Calculated properties

Crystal, Space group, Case, Theory, Remark, Result
the product complex of the gas-phase ligand exchange MoF5 + SiH(CH3)3 → MoHF4 + SiF(CH3)3, -, doublet, ωB97X-D3(BJ), -, entropy at 298 K and 1 bar relative to the separated reactants -157.4 J/(mol K); total Hirshfeld charge on the first reactant's atoms -0.22 e; net spin population on the first reactant's atoms 1.00
"Ge(100)-(2×1) with 0.5 ML OH and 0.5 ML H (one of each on every dimer, OH all on one side of the row)", -, "band of the N-C stretch of CH3 bonded to N (mixed with the C-C stretch of CH3 bonded to C; the lower in wavenumber of 2 such; one mode per cell) at the reacting site after the step O-H* + Hf(NEtMe)4 → O-Hf(NEtMe)3* + HNEtMe, computational cell 1.3 nm² in area", DFT (PBEsol), not checked against measurements; the product may have lower forms, "infrared intensity (per cell, field normal to the surface) 1.5 km/mol"
rock-salt lead selenide, Fm3̄m, Bᵢ center, DD-RSH-CAM + a hydrogenic model with r2SCAN's band mass, "a lower state may be missing; spin-orbit coupling matters here, and is left out; this method missed its lab check", transition level above valence band (+1/0) 0.54 eV; transition level below conduction band (+1/0) 0.00 eV
free monolayer of h-BN, -, "one impact of a neutral 5 eV H atom, incident along the normal, aimed at a point 0.1 Å from the highest B atom, on a line that passes 0.10 Å from B at the top and 1.38 Å from N at the top, slab at 0 K", r2SCAN molecular dynamics, "not checked against measurements; one trajectory, not a mean", number of the slab's bonds left broken 0.00
tetragonal Al₂AsSb, P4̄m2, "B_As center, ordered alloy", DD-RSH-CAM, may be too deep, emission width at 300 K (electron capture at charge -1) 0.22 eV
amorphous In-Ga-Zn-O (In:Ga:Zn = 5:1:6), -, "Zn atom (bonded to 4 O; 3.44 Å from the defect) at an O vacancy with one H 2.4 Å away (charge -1; as H on metal; the missing O was bonded to 1 In and 2 Zn; the metals nearest to the vacant site are Zn at 1.5 Å, Zn at 1.6 Å, In at 2.4 Å, Zn at 2.8 Å and Zn at 2.9 Å)", HSE06 on r2SCAN geometries, "such values missed their lab check; a learned potential made the glass; it may ionize in a larger cell; metals trap two of the electrons, and in HSE06 such forms are almost never as stable as charge +1", quadrupole coupling C_Q of ⁶⁷Zn 26.7 MHz
β-gallium oxide, C2/m, "Fe_Ga-Zn_Ga associate, charge -1, spin 5/2, on the Ga site with 4 O at a mean 1.84 Å and the Ga site with 6 O at a mean 2.00 Å, about C1 symmetry, nucleus: O with 2 Ga at 1.84 to 1.94 Å and 1 Fe at 1.97 Å, 1.97 Å from the atom with the most spin", r2SCAN on HSE06 geometries, -, quadrupole coupling eQVzz/h of ¹⁷O 4.10 MHz; net spin on the atom (in its Voronoi cell) 0.147 electrons
amorphous Ga-Zn mixed oxide with a molar Ga-to-Zn ratio of 2:1, -, "Ga atom (bonded to 4 O; 3.67 Å from the defect) at interstitial H (charge +1; as a hydroxyl; nearest metals Zn at 2.4 Å, Ga at 2.5 Å, Ga at 2.8 Å, Ga at 2.8 Å and Ga at 2.9 Å)", HSE06 on r2SCAN geometries, such values missed their lab check; a learned potential made the glass; includes a lasting rearrangement of the glass, quadrupole coupling C_Q of ⁷¹Ga -12.3 MHz
cubic magnesium oxide, Fm3̄m, "Cᵢ center, q = +4, defect density 1×10²⁰ cm⁻³, RTA at 300 K, without phonon-carrier scattering", HSE06 (partly with r2SCAN force constants) + T-matrix and Boltzmann transport, the same calculation in r2SCAN missed its lab check on dopants that give free carriers; the defect's scattering is probably a little low, phonon frequency (below which 50% of the heat is carried) 4.9 THz; phonon mean free path (below which 50% of the heat is carried) 31 nm
amorphous Ga-Zn mixed oxide with a molar Ga-to-Zn ratio of 1:1, -, "Zn atom (bonded to 3 O; 3.72 Å from the defect) at an O vacancy (charge +2; the missing O was bonded to 1 Ga and 2 Zn; nearest metals Ga at 2.3 Å, Zn at 2.4 Å, Zn at 2.9 Å, Ga at 2.9 Å and Ga at 3.1 Å)", r2SCAN meta-GGA, such values missed their lab check; a learned potential made the glass, quadrupole coupling C_Q of ⁶⁷Zn 47.5 MHz; field-gradient asymmetry η 0.60
"Ce-substituted In₂O₃ (Ia-3, 3.12% of In atoms replaced, dopant density 9.5×10²⁰ cm⁻³)", -, "uncharged dopants in a regular array, each next to 6 oxygen atoms, r2SCAN lattice as before doping, point symmetry 2 at the dopant, SOC ignored", TASK on r2SCAN geometries, "not checked against measurements; another form is close in energy, and other methods may prefer it; dopant states pin the Fermi level, so the carrier count is an estimate", "dopant scattering potential for electrons (rms matrix element times cell volume, between states 0.62 Å⁻¹ apart and 1.21 eV from the band edge) 64 eV Å³"
diamond (carbon), -, "Na_C center, charge -2, spin 1/2, about C3v symmetry, nucleus: C with 3 C at 1.46 Å and 1 Na at 1.91 Å, 3.15 Å from the atom with the most spin, mean of 3 alike", r2SCAN on HSE06 geometries, in a test radical the isotropic part was over 25% off the all-electron value, isotropic ¹³C hyperfine coupling a 6.00 MHz; axial ¹³C hyperfine coupling b (A∥ = a + 2b) 5.28 MHz